Formula  Symmetry  Theory  net magnetic moment μ [Bohr magnetons per atom]
Ba3NaS3Br  R3m  r2SCAN  0.0
vacancy-ordered double perovskite PdCs2I6  -  r2SCAN+rVV10  0.0